{"compound": "tetragonal LaYS2", "space_group": "P4/mmm, tetragonal", "method": "rev-vdW-DF2", "atomic volume [Å³/atom]": 23.0}
{"compound": "monoclinic NbP2", "space_group": "C2/m, monoclinic", "system": "+1% biaxial strain in the (001) plane, other dimensions held", "method": "PET-OMat-S (machine-learned potential)", "E_strain [meV atom⁻¹]": 3.345, "mean in-plane stress (negative in compression) [GPa]": 3.226}
{"compound": "ZrNiCuAl", "space_group": "F-43m", "method": "PET-OMAD-S (machine-learned potential)", "atomic volume [Å³/atom]": 14.3}
{"compound": "AlB3AsSb3", "space_group": "Pmm2", "method": "r2SCAN+D4", "atomic volume [Å³/atom]": 19.2}
{"compound": "Rb2NaLi3H6", "space_group": "C2", "method": "hybrid DFT (HSE06)", "calculated band-gap energy [eV]": 3.74}
{"compound": "monoclinic PbSnSSe", "space_group": "P2_1/m, monoclinic", "method": "DFT-LDA", "remark": "doubtful: it includes the strain energy of another functional's geometry", "formation enthalpy [eV per atom]": -0.49}
{"compound": "TiNb2N3", "space_group": "P63mc", "method": "PET-OMAD-S (machine-learned potential)", "bulk modulus K [GPa]": 220}
{"compound": "cubic Sr4H5F3", "space_group": "P-43m, cubic", "method": "DFT (r2SCAN)", "atomic volume [Å³/atom]": 16.5}